[DFT-LDA] tetragonal Ge2Ta2WZr (I4mm, tetragonal): theoretical bandgap energy = 0.00 eV